According to MACE-MPA-0 (machine-learned potential), NbWPt6 [#123] has a volume of 15.9 Å³ per atom.

At the r2SCAN meta-GGA level, Co7RuNi2 [#156] shows a volume of 11.1 Å³ per atom.

At the HSE12 level, Ti5Al2C3 [#166] (+2% biaxial (11-20) strain at constant perpendicular cell length) shows a calculated band gap of 0.00 eV.

According to HSE06 hybrid DFT, CuGe2As3 [#44] has a calculated band gap of 0.00 eV.

At the optB88-vdW level, BaCuZnGe2 [I-4m2] shows a volume of 21.2 Å³ per atom.

According to MACE-MPA-0 (machine-learned potential), AgCu [#11] (under uniaxial strain of +0.75% in the [001] direction) has an energy relative to the unstrained cell of 0.202 meV/atom and a uniaxial stress, positive in tension of 0.565 GPa.

According to vdW-DF-cx, In2Bi [#225] has a density of states within about 0.2 eV of the Fermi level of 0.736 states/eV per atom.

According to DFT (PBEsol), Bi2SiN2O2 [P-3m1] has an extinction coefficient at 193 nm of 1.794.